Calculations on the band of the symmetric Si-O stretch of O bonded to C and Si (mixed with the skeletal bend at Si bonded to C and three O; Si-C stretch of CH2 bonded to C and Si; one mode per cell) at the reacting site after the step O-H* + Si(nPr)(OMe)3 → O-Si(nPr)(OMe)2* + MeOH on amorphous SiO2 with 4.1 OH per nm² (1.5 nm² cell) with r2SCAN+rVV10 (remark: such values missed their lab check in r2SCAN+rVV10; one small patch, and a learned potential made the glass; the product may have lower forms) yield an ω_harm of 803 1/cm and a harmonic vibrational frequency upon H-to-D isotopic substitution of 739 1/cm.
With RPBE at r2SCAN's lattice, we obtain for a complex of an O substitutional on C and an O substitutional on C in 4H-SiC (4H polytype, charge 0, C1 symmetry, local vibrational mode: the 2nd highest of 2, in a phonon gap) (remark: its lab check passed, but had no case like this) a harmonic vibrational wavenumber of 658 1/cm.
Calculations on the band of the bend of SiH bonded to Ge and two Si (2 modes per cell) at the reacting site after the step SiH2Cl2(g) → SiH2Cl* + Cl* (at two bonded surface atoms (bare Ge and bare Ge)) on Si(110) surface with all other sites capped by H (1.3 nm² cell) with GGA-PBEsol (remark: the product may have lower forms) yield a harmonic band position averaged over modes with intensities as weights of 585 1/cm.
With PBEsol at r2SCAN's lattice, we obtain for C on N's site next to C on Si's site in β-Si3N4 (P63/m) (charge 0, Cs symmetry, local vibrational mode: the 3rd highest of 3, in a phonon gap) (remark: its lab check passed, but had no case like this; may lie within the host's longitudinal optical band) a harmonic vibrational wavenumber of 752 1/cm.